HfS2 (space group Pa-3, cubic) / LDA (VWN) (remark: doubtful: it includes the strain energy of another functional's geometry) / E − E_1T 248.9 meV per atom
SnS2 (space group Fd-3m, cubic) / r2SCAN+D3(BJ) / E − E_1T 1.96 meV per atom
SnSe2 (space group R-3m, rhombohedral) / PET-OMat-S (machine-learned potential) (remark: doubtful: it includes the strain energy of another functional's geometry) / E − E_1T -4.07 meV per atom